formula; space group; system; functional; remark; result
interstitial Au in amorphous As₂Se₃; -; charge state 0, ground-state site in each structural model, averaged over models; r2SCAN; "this method missed its lab check; a learned potential made the glass; the guest binds to a flaw of the glass in some cells; charge or spin leaves the guest in some cells"; distance from Au to its nearest atom 2.45 Å
Rh; Fm-3m, #225; substitutional Au on the Rh site at the 1/2⟨110⟩ 60° dislocation, 1/2⟨110⟩(111) slip system, dislocation line along ⟨110⟩, one defect every 8.0 Å along the dislocation; PBEsol; -; "distance from Au to its nearest atom (in the bulk) 2.71 Å; Löwdin charge of Au (in the bulk) 0.51 e"
Al; Fm-3m, #225; substitutional Au on the Al site at the 1/2⟨110⟩ edge dislocation, 1/2⟨110⟩(111) slip system, dislocation line along ⟨112⟩, one defect every 9.8 Å along the dislocation; PBEsol; -; "distance from Au to its nearest atom (at the core) 2.66 Å; Löwdin charge of Au (at the core) 0.77 e; distance of its best site from the core's centre 3.4 Å; excess Voronoi volume of its best site in the clean core -2.0 %"